First-principles data

Q: What does GGA-PBEsol give for tetragonal HfZrTiN₃ (I4mm, no. 107)?
A: The unit cell dimension a is 3.141 Å, the lattice constant c is 13.33 Å, the mass density is 9.076 g/cm³ and the mean nearest-neighbour distance is 2.170 Å.